r2SCAN run on Ti4Si3Ge (P2/m), +1% biaxial strain in the (100) plane finished: volume = 15 Å³ per atom